compound & space group & theory & formation energy [eV per atom] \\
\hline
LaAuZnSb2 & P3m1 & PET-OMat-S (machine-learned potential) & -0.6 \\